DFT results

r²SCAN gives LaRuSn (space group Pnma) an electron group velocity at the Fermi surface of 3.11 10⁵ m/s.
r²SCAN predicts that L12 Pt3Sn has an electron group velocity at the Fermi surface of 3.37 10⁵ m/s.
r²SCAN predicts that Tc4RuB2 (space group C2/c) has an electron group velocity at the Fermi surface of 2.37 10⁵ m/s.
r²SCAN gives Y5Ir3 (space group P6_3/mcm) an electron group velocity at the Fermi surface of 2.63 10⁵ m/s.